{"formula": "MoN2W", "sg": "P3m1", "xc": "SevenNet-l3i5 (machine-learned potential)", "bulk modulus B [GPa]": 288}